When intact adsorbed N2H4 on clean α-Al2O3(0001) (θ = 0.73 nm⁻²) is calculated with r²SCAN on r²SCAN+rVV10 geometries, the change in vacuum level on adsorption (after minus before) is -0.36 eV.